Computed values

monoclinic KLa4Ti12Bi18 intermetallic (No. 12) was studied in r2SCAN+rVV10 (remark: the magnetic order is undecided), where its maximum local magnetic moment equals 0.08 μ_B, its J_s equals 0.01 T and its absolute DOS spin polarization at E_F equals 1 %.
triclinic TcSn4Ti14CeO40 (No. 1) was studied in r²SCAN, where its maximum local magnetic moment equals 1.69 μ_B, its J_s equals 0.00 T and its E(lowest non-FM order) − E(FM) equals -4 meV per magnetic atom.
Cs4Ta7Se14 (P63/m) was studied in r²SCAN, where its maximum local magnetic moment equals 0.28 μ_B, its J_s equals 0.00 T and its E(lowest non-FM order) − E(FM) equals -1 meV per magnetic atom.
SrNpO4 (Cmmm) was studied in r²SCAN, where its maximum local magnetic moment equals 0.92 μ_B, its J_s equals 0.00 T and its E(lowest non-FM order) − E(FM) equals -6 meV per magnetic atom.
Within r²SCAN, LaCeO2 (P-6m2) is found to have a maximum local magnetic moment of 1.06 μ_B, a J_s of 0.33 T, an absolute DOS spin polarization at E_F of 13 % and an E(lowest non-FM order) − E(FM) of 14 meV per magnetic atom.
Within r²SCAN, Sc3Zr4MoN8 (I4/mmm) (remark: the magnetic order is undecided) is found to have a maximum local magnetic moment of 0.69 μ_B, a J_s of 0.06 T, an absolute DOS spin polarization at E_F of 17 % and an E(lowest non-FM order) − E(FM) of 3.5 meV per magnetic atom.
Within r²SCAN, cubic manganese iron germanide (Mn6Fe16Ge7) (No. 225) (remark: the magnetic order is undecided) is found to have a maximum local magnetic moment of 4.05 μ_B, a J_s of 0.24 T, an absolute DOS spin polarization at E_F of 14 % and an E(lowest non-FM order) − E(FM) of -13 meV per magnetic atom.
Within r²SCAN, tetragonal Fe5Pt4Au intermetallic (No. 123) (remark: the magnetic order is undecided) is found to have a maximum local magnetic moment of 3.30 μ_B, a J_s of 1.44 T, an absolute DOS spin polarization at E_F of 59 % and an E(lowest non-FM order) − E(FM) of 3 meV per magnetic atom.
Within r²SCAN, tetragonal FeNi2Rh intermetallic (No. 123) is found to have a maximum local magnetic moment of 3.27 μ_B, a J_s of 1.35 T, an absolute DOS spin polarization at E_F of 30 % and an E(lowest non-FM order) − E(FM) of 111 meV per magnetic atom.
Within r²SCAN, tetragonal manganese nitride (Mn4N3) (No. 139) is found to have a maximum local magnetic moment of 3.33 μ_B, a J_s of 0.13 T, an absolute DOS spin polarization at E_F of 47 % and an E(lowest non-FM order) − E(FM) of -198 meV per magnetic atom.
Within r2SCAN+U, monoclinic calcium cobalt molybdenum oxide (Ca2CoMoO6) (No. 14) is found to have a maximum local magnetic moment of 2.60 μ_B, a J_s of 0.00 T and an E(lowest non-FM order) − E(FM) of -11 meV per magnetic atom.
Within r²SCAN, triclinic Fe16CdSr16Ba7N32 (No. 1) is found to have a maximum local magnetic moment of 1.81 μ_B and a J_s of 0.00 T.
Within r²SCAN, rhombohedral Ta3GaAg3KO12 (No. 148) is found to have a maximum local magnetic moment of 0.32 μ_B, a J_s of 0.10 T, an absolute DOS spin polarization at E_F of 100 % and an E(lowest non-FM order) − E(FM) of 5 meV per magnetic atom.
triclinic Cs4Mo4NS8O31 (No. 1) was studied in r2SCAN+U (remark: the magnetic order is undecided), where its maximum local magnetic moment equals 1.80 μ_B, its J_s equals 0.17 T and its E(lowest non-FM order) − E(FM) equals 0.0 meV per magnetic atom.
monoclinic GdLa17O24Cl6 (No. 10) was studied in r²SCAN (remark: the magnetic order is undecided), where its maximum local magnetic moment equals 6.91 μ_B, its J_s equals 0.09 T and its E(lowest non-FM order) − E(FM) equals 0.0 meV per magnetic atom.
Within r²SCAN, LuY9Co8Al6 (Pm) is found to have a maximum local magnetic moment of 1.47 μ_B, a J_s of 0.00 T, an absolute DOS spin polarization at E_F of 2 % and an E(lowest non-FM order) − E(FM) of -56 meV per magnetic atom.
Within r²SCAN, BaLa3Cu4O12 (Im-3) is found to have a maximum local magnetic moment of 0.42 μ_B, a J_s of 0.00 T, an absolute DOS spin polarization at E_F of 0.00 % and an E(lowest non-FM order) − E(FM) of -11 meV per magnetic atom.
CuAlCr4Te8 (F-43m) was studied in r²SCAN (remark: the magnetic order is undecided), where its maximum local magnetic moment equals 3.16 μ_B, its J_s equals 0.00 T and its E(lowest non-FM order) − E(FM) equals -1 meV per magnetic atom.
trigonal titanium tungsten nitride (Ti3W7N12) (No. 162) was studied in r²SCAN (remark: the magnetic order is undecided), where its maximum local magnetic moment equals 0.56 μ_B, its J_s equals 0.04 T and its absolute DOS spin polarization at E_F equals 23 %.
Within r²SCAN, monoclinic TcSn16Zr7O47F (No. 8) (remark: the magnetic order is undecided) is found to have a maximum local magnetic moment of 2.46 μ_B, a J_s of 0.05 T and an E(lowest non-FM order) − E(FM) of 0.0 meV per magnetic atom.
Within r²SCAN, cubic cobalt nickel silicide (Co2NiSi) (No. 216) is found to have a maximum local magnetic moment of 1.67 μ_B, a J_s of 0.97 T, an absolute DOS spin polarization at E_F of 26 % and an E(lowest non-FM order) − E(FM) of 47 meV per magnetic atom.
trigonal cobalt dioxide (CoO2) (No. 165) was studied in r2SCAN+U+rVV10, where its maximum local magnetic moment equals 1.04 μ_B, its J_s equals 0.00 T and its E(lowest non-FM order) − E(FM) equals -17 meV per magnetic atom.
Within r²SCAN, tetragonal lanthanum iron silicide (LaFeSi) (No. 129) is found to have a maximum local magnetic moment of 2.42 μ_B, a J_s of 0.00 T, an absolute DOS spin polarization at E_F of 0.00 % and an E(lowest non-FM order) − E(FM) of -152 meV per magnetic atom.
Within r²SCAN, tetragonal calcium ruthenium oxide (Ca9Ru2O9) (No. 139) (remark: the magnetic order is undecided) is found to have a maximum local magnetic moment of 0.77 μ_B, a J_s of 0.08 T, an absolute DOS spin polarization at E_F of 15 % and an E(lowest non-FM order) − E(FM) of 0.0 meV per magnetic atom.